Computed values

Q: What does MACE-MPA-0 (machine-learned potential) give for Y3LuCo4C4 [I-42m]?
A: The G_VRH is 62.17 GPa, the VRH-averaged elastic modulus E is 163.8 GPa, the highest zone-center phonon frequency of the computed cell is 918.1 cm^-1, the ΔE_mix vs. P42/mmc YCoC and P42/mmc LuCoC is 2.065 meV atom⁻¹, the polycrystalline Poisson's ratio ν (Hill average) is 0.317 and the vL (polycrystal) is 5.880 km s⁻¹.

Task: estimate the PET-OMat-S (machine-learned potential) result for YScZn4 [C2/m].
Answer: G_VRH 32.75 GPa, VRH-averaged elastic modulus E 84.24 GPa, polycrystalline Poisson's ratio ν (Hill average) 0.286, vL (polycrystal) 4.314 km s⁻¹, transverse sound velocity vt of the polycrystalline aggregate 2.361 km s⁻¹ and Debye temperature from elastic constants 295.7 K

Q: What does MACE-MPA-0 (machine-learned potential) give for TiAlNb2O8 [C222]?
A: The G_VRH is 49.95 GPa, the VRH-averaged elastic modulus E is 135.6 GPa, the highest zone-center phonon frequency of the computed cell is 686.9 cm^-1, the ΔE_mix vs. I-4m2 TiNbO4 and I-4m2 AlNbO4 is -15.00 meV atom⁻¹, the polycrystalline Poisson's ratio ν (Hill average) is 0.357 and the vL (polycrystal) is 7.170 km s⁻¹.

Q: What does EAM (force field) give for Ta3W2Ti [P4/mmm]?
A: The G_VRH is 82.95 GPa, the VRH-averaged elastic modulus E is 218.6 GPa, the single-crystal elastic constant C11 is 283.0 GPa, the single-crystal elastic constant C12 is 161.1 GPa, the single-crystal elastic constant C13 is 162.5 GPa and the single-crystal elastic constant C33 is 260.3 GPa.

Q: What does PBEsol give for Al6P3As2Sb [Pmm2]?
A: The G_VRH is 39.79 GPa, the VRH-averaged elastic modulus E is 101.5 GPa, the polycrystalline Poisson's ratio ν (Hill average) is 0.275, the Vickers hardness predicted by an empirical model is 6.009 GPa and the vL (polycrystal) is 6.298 km s⁻¹.

Q: What does PET-OMAD-S (machine-learned potential) give for Sc2Pt2BiSb [P-4m2]?
A: The G_VRH is 51.56 GPa, the VRH-averaged elastic modulus E is 134.1 GPa, the highest zone-center phonon frequency of the computed cell is 241.9 cm^-1, the ΔE_mix vs. F-43m ScPtSb and F-43m ScPtBi is 1.570 meV atom⁻¹, the polycrystalline Poisson's ratio ν (Hill average) is 0.300 and the vL (polycrystal) is 4.170 km s⁻¹.

Task: estimate the PET-MAD-S 1.6 (machine-learned potential) result for Fr3Cs3H2Cl4 [C2/m].
Answer: G_VRH 5.22 GPa, VRH-averaged elastic modulus E 13.41 GPa, polycrystalline Poisson's ratio ν (Hill average) 0.284, vL (polycrystal) 2.041 km s⁻¹, transverse sound velocity vt of the polycrystalline aggregate 1.121 km s⁻¹ and Debye temperature from elastic constants 108.5 K

Q: What does PET-OMat-S (machine-learned potential) give for LaYPd4Al2 [P-6m2]?
A: The G_VRH is 34.18 GPa, the VRH-averaged elastic modulus E is 91.29 GPa, the single-crystal elastic constant C11 is 154.1 GPa, the single-crystal elastic constant C12 is 84.37 GPa, the single-crystal elastic constant C13 is 57.21 GPa and the single-crystal elastic constant C33 is 133.9 GPa.

Task: estimate the PBEsol result for AlSc3O6 [R3].
Answer: G_VRH 92.22 GPa, VRH-averaged elastic modulus E 238.7 GPa, single-crystal elastic constant C11 347.8 GPa, single-crystal elastic constant C12 166.0 GPa and single-crystal elastic constant C13 118.2 GPa

Q: What does SevenNet-0 (machine-learned potential) give for MgTi2W [P4/mmm] (remark: doubtful: it relaxed to a cell whose proportions differ from the given one's by over 8%)?
A: The G_VRH is 22.42 GPa, the VRH-averaged elastic modulus E is 62.27 GPa, the single-crystal elastic constant C11 is 142.8 GPa, the single-crystal elastic constant C12 is 55.30 GPa, the single-crystal elastic constant C13 is 84.07 GPa and the single-crystal elastic constant C33 is 108.7 GPa.

Q: What does PET-OMat-S (machine-learned potential) give for Zr8LiPdAg2 [I4/mmm]?
A: The G_VRH is 35.25 GPa, the VRH-averaged elastic modulus E is 93.41 GPa, the highest zone-center phonon frequency of the computed cell is 379.4 cm^-1, the ΔE_mix vs. P4/mmm Zr4PdAg and P4/mmm Zr4LiAg is -8.846 meV atom⁻¹, the polycrystalline Poisson's ratio ν (Hill average) is 0.325 and the vL (polycrystal) is 4.408 km s⁻¹.

Task: estimate the PBEsol result for ScBr2I [Cmcm].
Answer: G_VRH 7.23 GPa, VRH-averaged elastic modulus E 17.74 GPa, polycrystalline Poisson's ratio ν (Hill average) 0.227, vL (polycrystal) 2.178 km s⁻¹ and transverse sound velocity vt of the polycrystalline aggregate 1.294 km s⁻¹

Task: estimate the PET-OMat-S (machine-learned potential) result for Al2B4As3P3 [Cm].
Answer: G_VRH 68.35 GPa, VRH-averaged elastic modulus E 168.2 GPa, highest zone-center phonon frequency of the computed cell 717.3 cm^-1, ΔE_mix vs. P3m1 AlB2As3 and P3m1 AlB2P3 7.468 meV atom⁻¹, polycrystalline Poisson's ratio ν (Hill average) 0.231 and Vickers hardness predicted by an empirical model 10.32 GPa

Task: estimate the EAM (force field) result for MoPt2Cu [P4/mmm].
Answer: G_VRH 47.28 GPa, VRH-averaged elastic modulus E 131.2 GPa, single-crystal elastic constant C11 297.0 GPa, single-crystal elastic constant C12 122.3 GPa, single-crystal elastic constant C13 179.5 GPa and single-crystal elastic constant C33 207.4 GPa

Q: What does MACE-MPA-0 (machine-learned potential) give for BaMgTl2Cl6 [R-3]?
A: The G_VRH is 7.80 GPa, the VRH-averaged elastic modulus E is 20.59 GPa, the single-crystal elastic constant C11 is 31.87 GPa, the single-crystal elastic constant C12 is 16.04 GPa, the single-crystal elastic constant C13 is 12.77 GPa and the single-crystal elastic constant C33 is 25.83 GPa.

Q: What does PET-OMat-S (machine-learned potential) give for SnSiS4 [I-4]?
A: The G_VRH is 10.83 GPa, the VRH-averaged elastic modulus E is 26.47 GPa, the single-crystal elastic constant C11 is 31.27 GPa, the single-crystal elastic constant C12 is -1.39 GPa, the single-crystal elastic constant C13 is 15.64 GPa and the single-crystal elastic constant C33 is 28.89 GPa.